First-principles data

Q: What does r2SCAN give for YScAu2O6 (P2/m) (remark: doubtful)?
A: The low-frequency dielectric constant is 20.1.